DFT results

formula & symmetry & theory & result \\
\hline
orthorhombic Mg$_2$Ag$_2$Al & Immm & r2SCAN & Fermi-level DOS projected onto Ag 4d orbitals (per eV per Ag atom) 0.040; Fermi-level DOS projected onto Al 3p orbitals (per eV per Al atom) 0.47 \\
rhombohedral Mg$_3$AgZn$_8$ & R3m & r2SCAN & CIELAB lightness L* 90; colour parameter a* -1; CIELAB b* (+ yellow, − blue) -1; CIELAB chroma C* 1 \\
orthorhombic CsYZnSe$_3$ & Cmcm & r2SCAN+rVV10 shifted to the HSE06 gap & RI (long-wavelength limit) 2.29; high-frequency relative permittivity 5.22; n at 589 nm 2.41; Δn (long-wavelength limit) 0.114; refractive-index anisotropy at 589 nm 0.146; Abbe number 13 \\
monoclinic KCu$_2$(SO$_4$)$_2$(OH)·H$_2$O & Cm & r2SCAN shifted to the HSE06 gap & direct optical absorption onset E$_{onset}$ at 1 μm⁻¹ 4.22 eV; computed absorption onset relative to the band gap 0.05 eV; direct optical absorption onset E$_{onset}$ at 10 μm⁻¹ 4.27 eV; coefficient of direct absorption for 589 nm light 0.00 per μm; limiting efficiency of a 0.5-micrometre-thick solar cell based on the direct absorption spectrum 0.0 % \\